{"compound": "(11-20)-oriented Ir3Pt surface", "space_group": "R-3m", "system": "film thickness 8.2 Å", "method": "r2SCAN+rVV10", "density of states within about 0.2 eV of the Fermi level [states/eV per atom]": 1.180}